Simulation summary

CdMg2O4Zn (R3m, no. 160) (+1% uniaxial strain along [0001]) was studied in DFT-PBEsol, where its mean transverse strain ε_trans equals -0.260 %.
AsCdSeTl (R3m, no. 160) (on the lattice of CdInAsSe) was studied in MVS, where its computed direct gap Eg,dir equals 0.636 eV.
Within r²SCAN+D3(BJ), B2KO6Sb (R-3, no. 148) (remark: doubtful: it includes the strain energy of another functional's geometry) is found to have a ΔHf of -2.2 eV per atom.
Within HSE12s, Ni2Si2Sr (I4/mmm, no. 139) is found to have a volume of 17 A^3/atom.
Pd3Ir3GeSi2 (P-6) was studied in DFT-PBEsol, where its softest optical mode frequency at q = 0 (negative if unstable) equals 56.03 cm⁻¹.
Within PET-OMat-S (machine-learned potential), HfNV2 (P4/nmm, no. 129) is found to have a softest optical mode frequency at q = 0 (negative if unstable) of 94.90 cm⁻¹.
Within DFT-HSE06, AlGaIn2P4 (Amm2, no. 38) is found to have a computed Eg of 2.0 eV. In experiments on Al0.25Ga0.25In0.5P (alloy, F-43m), the band gap is 2.25 eV (disordered alloy, at direct-indirect crossover composition).
Within DFT-PBEsol, C3MoSi2 (I-4m2, no. 119) is found to have a N(E) within ~0.2 eV of EF of 0.498 states/eV per atom, an arithmetic mean of the Voigt and Reuss shear moduli of 84.86 GPa, a Hill-averaged Young's modulus of 225.5 GPa, a C11 of 366.2 GPa, a C12 of 102.9 GPa and a C13 of 169.4 GPa.
TeV2 (P4/nmm, no. 129) was studied in HSE06+D3(BJ), where its volume equals 16 A^3/atom.
Ni3Ti (Pm-3m, no. 221) (on the lattice of TiIr3) was studied in TM, where its maximum site-projected spin moment equals 0.000 Bohr magnetons.
B5CZr6 (P4/mmm, no. 123) (on the lattice of Zr6CN5) was studied in DFT-PBEsol, where its electron-phonon resistivity at 300 K equals 8 μΩ·cm.
HfSn3Zr4P2 (Fmmm) was studied in DFT-PBEsol, where its ΔHf equals 0.1 eV per atom.
Ir2Ru (Immm, no. 71) was studied in DFT-r2SCAN, where its S-wave velocity of the polycrystalline material equals 3.583 km s⁻¹ and its Debye temperature from elastic wave velocities equals 489.6 K.
Within DFT-PBEsol, Cu3Au-type Pt3V (-1.5% uniaxial strain along [001]) (remark: doubtful) is found to have an average electron speed at the Fermi level of 2.510 10⁵ m/s.
B4Cr3 (Immm, no. 71) was studied in DFT-PBEsol, where its N(E) within ~0.2 eV of EF equals 0.643 states/eV per atom.
N2TiZr (P4/mmm, no. 123) was studied in PET-OMat-S (machine-learned potential), where its ΔHf equals -1.7 eV per atom.
Within DFT (LDA), HfPtSSe3 (P3m1) is found to have a computed Eg of 0.2 eV.
Ge3Sn2 (C2/m, no. 12) was studied in DFT-HSE06, where its ΔHf equals 0.0 eV per atom.
Within HSEsol, Al5As2BiP2 (R3m, no. 160) (-1.5% biaxial strain in the (0001) plane) is found to have a N(E) within ~0.2 eV of EF of 0.054 states/eV per atom, an E_strain of 5.368 meV/atom and an average in-plane stress (σxx + σyy)/2 (tensile > 0) of -2.433 GPa.
Within optB88-vdW, NS3Sc4 (Cmmm, no. 65) is found to have a ΔHf of -2.1 eV per atom.
Cu2MgSiO4 (C2/m) was studied in DFT-HSE06, where its volume equals 10 A^3/atom.
Within DFT-PBEsol, In2S3 (Imm2) (+1% uniaxial strain along [100]) (remark: doubtful) is found to have an orientationally averaged electronic relative permittivity εr,∞ of 6.561 and an orientationally averaged refractive index in the long-wavelength limit of 2.562. When In2S3 (γ, P-3m1) is measured, the refractive index is 2.84 (300 K, Sb-doped). When unstrained In2S3 (I41/amd) is measured, the electronic permittivity is 6.5.
AgGaHg2Te4 (I-42m, no. 121) was studied in AM05, where its ΔHf equals -0.2 eV per atom.
Within DFT-PBEsol, La2Ni (I4/mcm, no. 140) is found to have a softest optical mode frequency at q = 0 (negative if unstable) of -32.00 cm⁻¹.